Simulation summary

With PET-OMat-S (machine-learned potential), we obtain for fluorite-type Al2Cu in Fm-3m (-1.5% biaxial strain in the (001) plane) an E_strained − E_unstrained of 3.407 meV/atom and a mean in-plane normal stress in the tension-positive convention of -2.283 GPa.
Calculations on HfZrW2Mo2 in Imm2 (at 9 GPa) with r²SCAN yield a mean atomic volume of 17.5 Å3/atom.
With r²SCAN, we obtain for monoclinic Ge₇Sn₅ in Cm (remark: doubtful: it includes the strain energy of another functional's geometry) a formation energy per atom of 0.11 eV atom⁻¹.
Calculations on cubic K₄S₄Sn in P4̄3m with GGA-PBE yield a mean atomic volume of 31.6 Å3/atom.
Calculations on rhombohedral Ag₃AuIn in R3m (-1.5% biaxial strain in the (0001) plane) with GGA-PBEsol yield a mean atomic volume of 17.6 Å3/atom.
With r²SCAN, we obtain for cubic BaBiFeSe₆Sr in F4̄3m (at 1.5 GPa) a density of states N(E) averaged over approximately E_F ± 0.2 eV of 0.518 states/eV per atom, a spin polarization ratio near the Fermi energy of 29.02 % and a largest atomic spin magnetic moment of 3.202 μB.
With SevenNet-l3i5 (machine-learned potential), we obtain for GeHf2N4 in P21/m a frequency of the lowest Γ-point optical mode (negative values denote imaginary frequencies) of 75.24 cm⁻¹.
With GGA-PBE, we obtain for IrNi2Cu in Cmcm a volumetric mass density of 12.76 g/cc and an average nearest-neighbor distance ⟨d_NN⟩ of 2.543 angstrom.